Calculated properties

compound, space group, system, theory, remark, result
IrCl(CO)₃* → IrCl(CO)₂* + CO* on NH-precovered Ir(111) (5.8 NH/nm²), -, periodic surface cell of 1.03 square nanometres, rev-vdW-DF2, "this method missed its lab check on clean surfaces' barriers; a bond is so stretched that an adsorbate may be little more than its pieces; the layer rearranges into a higher form than its reference, and a lower one may exist", "E_TS − E_IS, with the adsorbed reactant as initial state 0.32 eV"
"indium gallium oxide (amorphous, 1 In per 5 Ga)", -, "Ga atom (bonded to 4 O; 3.55 Å from the defect) at interstitial H (charge -1; as H on metal; nearest metals In at 1.8 Å, In at 2.0 Å, Ga at 2.8 Å, Ga at 2.8 Å and In at 3.2 Å)", LAK on r²SCAN geometries, such values missed their lab check; a learned potential made the glass; usually not the lowest form at this charge; includes a lasting rearrangement of the glass, nuclear quadrupole coupling constant C_Q of ⁷¹Ga 8.6 MHz
SiO₂(101) surface in the α-cristobalite phase with a silanol number of 4.9 OH/nm² (single silanols), -, "etch step (*O)SiF3 + HCl(g) + H2O(g) → *OH + H2O(g) + SiClF3(g) (HCl breaking the last Si-O back bond, with H2O as the proton's relay; once the site has reacted with 2 HF), lateral cell size: 1.63 nm²", r²SCAN+rVV10, not checked against measurements; a proton is already shared or passed in the adsorbed state, simultaneous adsorption energy of both reactant molecules (below zero when bound) -1.26 eV
Ti at the Σ9 (114)[1-10] symmetric tilt grain boundary in bcc W, -, "substituting for W 2.9 Å from the boundary plane, one solute atom per 0.85 nm²", DFT-r2SCAN, this method missed its lab check, "ΔE_seg (bulk W substitutional reference, negative = exothermic segregation) 0.13 eV"
wurtzite GaN, P6₃mc, "P–Li defect pair (P_N–Li_Ga), charge -1, spin 1/2, about C3v symmetry, nucleus: Ga with 4 N at 1.89 to 1.97 Å, 3.62 Å from the atom with the most spin, mean of 6 alike", DFT-HSE06, the isotropic part lacks core polarization, "isotropic hf interaction constant a of ⁶⁹Ga -13.0 MHz; b(⁶⁹Ga) (axial hf term, A∥ = a + 2b) 0.25 MHz"
"Zn₂SnO₄ (P₄₁₂₂), with 25% of Sn replaced by Si (3.1 × 10^21 cm^-3)", -, "neutral dopants in a periodic supercell, undoped r2SCAN lattice parameters, without SOC", LAK on r²SCAN geometries, not checked against measurements, doping-induced shift of the lowest VBM-derived level -0.017 eV; spectral weight carried by the lowest component of the split valence band maximum 28 %; change in energy with doping of the next-to-lowest level arising from valence band edge splitting 0.073 eV; share of the valence-band-edge spectral weight in the second-lowest split level 45 %; doping-induced energy shift of the 3rd-lowest sublevel of the split valence band edge 0.263 eV; share of spectral weight in the third-lowest sublevel of the split VBM 19 %
β-Si3N4(0001) with 6.0 F and 6.0 NH per nm², -, "etch step (*N)2SiF2 + CHF3(g) → (*N)SiF3 + *N(CHF2) (CHF3 breaking the Si-N back bond; once the site has reacted with 1 HF; the site also has a dative bond to *NH2), 1.50 nm² cell", r²SCAN+rVV10, not checked against measurements; other bonds change too, product energy relative to the separated reactants at the best site found -0.01 eV
ordered Ga₀.₂₅Al₀.₇₅P, P4̄3m, "Zr replacing Ga, ordered alloy, under the most favorable growth conditions for the defect, Δμ_Zr = -2.08 eV and Δμ_Ga = 0 eV relative to the elemental phases", r²SCAN with HSE06 band edges, not checked against measurements, "E_f(q = +1, E_F = E_VBM) 1.13 eV; E_f(q = -1, E_F = E_VBM) 5.41 eV; defect formation energy at mid-gap 2.29 eV"
wurtzite AlN, -, "Sc–O defect pair (Sc_Al–O_N), charge 0, spin 1/2, about C1 symmetry, nucleus: Al with 4 N at 1.87 to 1.91 Å, 3.0 Å from the atom with the most spin", DFT-HSE06, the isotropic part lacks core polarization, principal ²⁷Al hyperfine coupling of smallest magnitude 0.55 MHz; aluminum-27 A-tensor principal value ranked second by magnitude -10.6 MHz; ²⁷Al principal hyperfine constant A_ii (largest in magnitude) -10.7 MHz
hafnon (HfSiO₄), -, "F–B defect pair (F_O–B_Si), charge -1, spin 1/2, about Cs symmetry, nucleus: Hf with 7 O at 2.09 to 2.32 Å and 1 F at 2.18 Å, 3.39 Å from the atom with the most spin", PBEsol on HSE06 geometries, this charge is never the stable one; the isotropic part lacks core polarization, Hf-177 isotropic HFCC 30.7 MHz; axial part (A∥ − A_iso)/2 of the ¹⁷⁷Hf hyperfine tensor 1.46 MHz
adsorbate-free InAs(110), -, "reaction Sb (adatom) + As (top layer) → Sb (top layer) + As (adatom) (an adatom's exchange into the top layer), 1.57 nm² simulation cell", RPBE//r²SCAN+rVV10, not checked against measurements, energy barrier 0.69 eV; reverse reaction barrier measured from an intermediate 0.60 eV
amorphous In-Ga-Zn oxide (In:Ga:Zn = 1:3:2), -, "In atom (with a share of the trapped electrons; neighbours O at 2.15, 2.20, 2.31 and 2.61 Å; nearest metal In at 2.87 Å; 5.34 Å from the defect) at interstitial H (charge -1; as a hydroxyl; nearest metals Ga at 2.4 Å, Zn at 2.5 Å, In at 2.6 Å, Zn at 2.8 Å and Zn at 2.8 Å)", LAK ΔSCF on r²SCAN geometries, "not checked against measurements; a learned potential made the glass; metals trap two of the electrons, and in HSE06 such forms are almost never as stable as charge +1; without the cell's charged background, about 0.2 eV higher per unit of positive charge", In 3d XPS binding energy shift vs. the mean over In atoms in the defect-free film 0.00 eV